First-principles data

| crystal | symmetry | case | theory | remark | result |
|---|---|---|---|---|---|
| BN | F-43m | Mg on B's site, charge -1, atom: B with 4 N at 1.50 to 1.59 Å, 2.6 Å from the defect | r²SCAN ΔSCF | such values missed their lab check, which had only other elements | core-level B 1s binding-energy shift (relative to the perfect crystal) -0.73 eV; initial-state part of the B 1s shift (relative to the perfect crystal) -0.75 eV; final-state (screening) part of the B 1s shift (relative to the perfect crystal) 0.02 eV |
| a-InGaZnO4 at a low density of 4.75 g/cm³ | - | In atom (bonded to 6 O at 2.13 to 2.43 Å), sample 3, generated by quenching, no defect introduced | r²SCAN with semicore states | such values missed their lab check, which had only other elements; a learned potential made the glass; the sign means little, as η is near 1 | quadrupole coupling C_Q of ¹¹⁵In -106 MHz |
| loss of one N atom from adsorbed CCN to the surface, forming C2* and N*, on Si-terminated TiSi2 (C54) (111) | - | - | harmonic transition-state theory on r²SCAN+rVV10//rev-vdW-DF2 | the same calculation in rev-vdW-DF2 missed its lab check on barriers; the surface itself rearranges; a much lower path may exist | log10 of the forward rate constant in s⁻¹ (200 °C) -1.1; log10 of the forward rate constant in s⁻¹ (300 °C) 1.4; log10 of the forward rate constant in s⁻¹ (400 °C) 3.2; log10 of the backward rate constant in s⁻¹ (300 °C, per site at unit coverages) -0.9 |
| NiSi | Pnma, #62 | self-supporting film (orientation (100), thickness 1.28 nm), 20 atomic planes, both surfaces ending in Si 0.87 Å above the adjacent Ni plane as cut | PBEsol on rescaled r²SCAN geometries | not checked against measurements | excess energy over the bulk crystal (0 K) 0.282 eV/atom; excess energy per nominal surface area (0 K) 2.44 J/m² |
| pristine Si0.5Ge0.5(100) in the p(2×2) asymmetric-dimer configuration | - | one impact of a neutral 50 eV Ar atom, incident at 75° from the normal, on a line that passes 1.98 Å from Ge at the top and 1.95 Å from Si 0.9 Å below the top, slab at 0 K, at the moment of the greatest force on the projectile | r²SCAN | not checked against measurements; one trajectory, not a mean | potential energy (relative to the slab at rest and the projectile far away) 4.06 eV |
| amorphous In-Ga-Zn-O (In:Ga:Zn = 1:1:2) | - | Ga atom (bonded to 4 O at 1.81 to 1.89 Å) (the higher in coupling of 2 such), sample 2, generated by quenching, no defect introduced | HSE06 on r²SCAN geometries | such values missed their lab check; a learned potential made the glass | quadrupole coupling C_Q of ⁷¹Ga -12.0 MHz |
| β-Si3N4 | - | boron dopant on a silicon site (B_Si), 0 charge state, S = 1/2, symmetry close to Cs | PBEsol on HSE06 geometries | - | net spin on all the B atoms -0.01 electrons; net spin on all the N atoms 1.00 electrons; net spin on all the Si atoms 0.01 electrons |
| diamond-cubic Ge | Fd-3m, #227 | titanium at an interstitial site (Ti_i), ground-state structure at each charge state q | HSE06 | - | change in formation energy at a hydrostatic volume change of -1.5% (charge +2, Fermi level at the valence band top) 112 meV; change in formation energy at a hydrostatic volume change of +1.5% (charge +2, Fermi level at the valence band top) -106 meV; change in formation energy at -2% biaxial strain in the (001) plane in the most favourable orientation (charge +2, Fermi level at the valence band top) 396 meV; change in formation energy at +2% biaxial strain in the (001) plane in the most favourable orientation (charge +2, Fermi level at the valence band top) 171 meV; change in formation energy at -1% strain under uniaxial stress along [110] in the most favourable orientation (charge +2, Fermi level at the valence band top) 181 meV; change in formation energy at +1% strain under uniaxial stress along [110] in the most favourable orientation (charge +2, Fermi level at the valence band top) 38 meV |
| isolated slab with 8 metal-atom layers built from bulk P42/nmc HfO2 in the (112) orientation | - | indexed with a = 3.6 Å, b = 3.6 Å, c = 5.2 Å, clean slab biaxially strained by -1.5% | r²SCAN+rVV10 | not checked against measurements | energy of the equally strained crystal that it was cut from relative to the bulk monoclinic (P21/c) phase without strain 143.6 meV per cation |
| O vacancy holding one H in amorphous In-Ga oxide (In:Ga = 1:1) | - | total charge -1, r(H–Ga)₁ = 1.60 Å, r(H–Ga)₂ = 1.97 Å, r(H···O) = 2.47 Å to the nearest O | r²SCAN | a learned potential made the glass; this method's wavenumbers just missed their lab check | highest harmonic wavenumber of H 1762 cm-1; Bader charge of H -0.48 e |
| NbAs | I41md | free-standing 1.77 nm thick (001) film, 12 atomic layers, unlike faces with the top one Nb-terminated, with 8.3 N atoms/nm² adsorbed in an ordered layer on the top face, 300 K, current along the less conductive in-plane <100> axis | PBEsol on rescaled r²SCAN geometries | not checked against measurements | ballistic conductance per width 6.60 G₀/nm; ballistic conductance per cross-sectional area 0.292 ×10¹⁵ S/m²; ratio to the bulk's ballistic conductance per area 5.37; ratio to the bulk's conductivity (at the same constant relaxation time) 4.28; ratio to the clean film's ballistic conductance (along the same crystal direction) 0.888 |
| the gas-phase dissociative ionization e⁻ + YI2 → YI⁺ + I + 2 e⁻ | - | - | CCSD(T)//ωB97X-D3(BJ) | not checked against measurements; includes a large, rough spin-orbit shift | thermochemical threshold energy at 0 K 9.95 eV |
| wurtzite GaN | P63mc | vacancy of N next to interstitial H, charge +1, spin 1/2, about Cs symmetry, nucleus: Ga with 4 N at 1.94 to 1.95 Å, 3.12 Å from the atom with the most spin, mean of 2 alike | r²SCAN on HSE06 geometries | this charge is never the stable one | net spin on the atom (in its Voronoi cell) 0.008 electrons |
| zinc-blende GaP | - | carbon dopant on a phosphorus site (C_P), q = -1, without phonon-carrier scattering | PBEsol (partly with r²SCAN force constants) + T-matrix and Boltzmann transport | the same calculation in r2SCAN missed its lab check on dopants that give free carriers; the defect's scattering is probably a little low | threshold defect concentration (lowering the lattice thermal conductivity at 300 K by 10%) 2.5e+19 cm⁻³; threshold defect concentration (lowering the lattice thermal conductivity at 300 K by 50%) 3.9e+20 cm⁻³ |
| gas-phase dissociative ionization e⁻ + GeH2Ph → GeHPh + H⁺ + 2 e⁻ | - | - | ωB97M-V//ωB97X-D3(BJ) | not checked against measurements | thermochemical threshold energy at 0 K 15.68 eV |
| gas-phase dissociation SbH2(SiMe3)⁻ → SbH(SiMe3) + H⁻ | - | - | ωB97M-V//ωB97X-D3(BJ) | not checked against measurements; the ion is at best metastable | dissociation energy at 0 K 1.50 eV |
| adsorbed SiCl3 on Co(0001) | - | - | rev-vdW-DF2 | this method missed its lab check | formation energy (against HCl(g), SiH4(g) and H2(g)) -3.83 eV |
| As_Se point defect in suspended monolayer 1T-PtSe2 | - | - | r²SCAN+rVV10 | not checked against measurements | formation energy when neutral (from solid As and solid Se) 1.05 eV |
| cleavage of the SiClBr–O bond in gas-phase SiOClBr | - | - | ωB97M-V//ωB97X-D3(BJ) | not checked against measurements | bond dissociation energy at 0 K 5.35 eV |
| PSG with a cation fraction P/(P + Si) of 1/9 (model Si32P4O74) | - | one CO2 molecule, at the minimum-energy site of one simulation cell, centre 2.64 Å from the closest atom of the guest-free glass, closest contact C···O = 2.68 Å | rev-vdW-DF2 on r²SCAN+rVV10 geometries | not checked against measurements; the glass is a bond-switching model | solution energy (from the free gas, negative if bound) -0.34 eV |
| aqueous conversion of [MoO2(C3H5O3)(OH)(H2O)] (distorted octahedral, singlet, ligand bound by 1 alcohol O and 1 carboxyl O, protonated at carboxyl O) to [MoO2(C3H5O3)(OH)] (trigonal bipyramidal, singlet, ligand bound by 1 alcohol O and 1 carboxyl O, protonated at carboxyl O) | - | balanced by liquid water; ligand, in any protonation state: L-lactate | ωB97M-V/SMD//B3LYP-D4 with no outer waters | not checked against measurements | standard Gibbs energy change at 25 °C -2.8 kJ/mol |
| bis(N,N'-diisopropylacetamidinato)manganese adsorbed on α-cristobalite SiO2(101) with 4.9 single silanols per nm² | - | coverage 0.61 per nm², intact | rev-vdW-DF2//r²SCAN+rVV10 | the same calculation in r2SCAN+rVV10 missed its lab check; at best metastable, as a reacted form is lower in r2SCAN+rVV10 | adsorption energy (negative if bound) -1.02 eV |
| the aqueous cleavage of the Si-O bond of Si(NH2)3-OSiH3 (a cluster model of silicon oxynitride) by HF with H3O⁺ | - | 3 further explicit waters, etchant at 1 mol/L, its parts already together, associative path | r²SCAN-D4/SMD//B3LYP-D4 | this method missed its lab check | Gibbs energy of the reactant complex relative to the separated reactants (25 °C) -34.8 kJ/mol; Gibbs energy of the first transition state relative to the separated reactants (Si-F forms and 2 H transfers, 25 °C) -22.1 kJ/mol; Gibbs energy of the first intermediate relative to the separated reactants (adduct, 25 °C) -67.7 kJ/mol; Gibbs energy of the second intermediate relative to the separated reactants (adduct, 25 °C) -111.3 kJ/mol; Gibbs energy of the third transition state relative to the separated reactants (Si-O forms, 25 °C) -76.3 kJ/mol; Gibbs energy of the third intermediate relative to the separated reactants (adduct, 25 °C) -108.0 kJ/mol |
| c-Si | - | chromium substitutional (Cr_Si), net spin moment: 2 μB for charge 0, 3 μB for charge -1 | HISS | may be a broken-symmetry spin state; such values missed their lab check | relaxation energy (charge 0, from the geometry of charge -1) 0.15 eV; Huang Rhys factor (charge 0, from the geometry of charge -1) 9.0; effective phonon energy (charge 0, along the 0/-1 configuration coordinate) 17 meV; relaxation energy (charge -1, from the geometry of charge 0) 0.14 eV; Huang Rhys factor (charge -1, from the geometry of charge 0) 8.8; effective phonon energy (charge -1, along the 0/-1 configuration coordinate) 16 meV |
| the aqueous cleavage of the Ge-Si bond of Ge(SiH3)(OH)2-SiH3 (a cluster model of SiGe) by HF with HCl | - | 3 further explicit waters, etchant at 1 mol/L, its parts already together, associative path | ωB97M-V/C-PCM//B3LYP-D4 | this method missed its lab check; the change with temperature is unreliable; ωB97M-V's barriers for Ge and SiGe are far above those from measured etch rates | log10 of the Eyring rate per bond in s⁻¹ (80 °C, 1 mol/L of preassociated etchant) -10.5 |
| Ge:Hf0.5Zr0.5O2, tetragonal P42/nmc, 6.25% cation-site substitution with 3.12% O-site vacancies that are not charge-compensated | - | unstressed, disorder represented by a single Hf15Zr15Ge2O62 quasirandom cell | HSE06 | not checked against measurements; the tetragonal cell is distorted, and is tetragonal only on average; the cell is held, and may deform if free | mean optical permittivity 4.63 |
| clean ruthenium (0001) surface | - | reaction Hf(NMe2)4 → Hf(NMe2)3* + NMe2* (Hf(NMe2)4 = tetrakis(dimethylamido)hafnium) at a full inhibitor layer of butanal (bound by butanal → C4H7O* + ½ H2; 3.8 per nm²), less one molecule per cell,, 1.57 nm² supercell | rev-vdW-DF2//r²SCAN+rVV10 | not checked against measurements; the inhibitors move aside, over an unknown barrier | reaction energy (from the separated reactants to the adsorbed products) -1.09 eV |
| wurtzite ZnO with Be on 25% of the cation sites | - | (0001) film at -2% biaxial strain, one quasi-random Zn36Be12O48 cell, single domain | r²SCAN | not checked against measurements; linear only in small strains | piezoelectric constant e33 0.60 C/m²; piezoelectric constant e31 -0.85 C/m²; piezoelectric constant e15 -0.53 C/m²; piezoelectric constant e31,f of a clamped film -1.10 C/m² |
| rock salt Al0.67Sc0.33N with P on 8.33% of the anion sites | - | unstressed, disorder represented by a single Al32Sc16P4N44 quasirandom cell | r²SCAN+rVV10 | this method missed its lab check | energy relative to the wurtzite phase 218.5 meV per formula unit |
| HexSH adsorbed on bare θ-TaN(0001), ending in Ta | - | coverage 1.12 per nm², reacted: split into C6H13S (on Ta) and H (on Ta), 1 S-H bond opened | rev-vdW-DF2 | the same calculation in r2SCAN+rVV10 missed its lab check; the surface is metastable, as it has a lower form; other products may be lower | reactive adsorption energy from the gas (negative if exothermic) -4.74 eV |
| free-standing HfO2 slab (parent phase: monoclinic P21/c, orientation: (-111), cation layers: 6) | - | no surface passivation, In incorporated on Hf sites of the second cation layer from the top, 2 per 44 Å² cell along with 1 oxygen vacancy | PBEsol on r²SCAN+rVV10 geometries | the same calculation in r2SCAN+rVV10 missed its lab check | segregation energy from the film's middle (negative if favorable) -0.057 eV per In |
| gas-phase electron-impact dissociative ionization HfO + e⁻ → Hf⁺ + O + 2e⁻ | - | - | B2GP-PLYP-D3(BJ)//ωB97X-D3(BJ) | not checked against measurements; includes a large, rough spin-orbit shift; an atom's spin-orbit lowering may be too small | thermochemical threshold energy at 0 K 14.98 eV |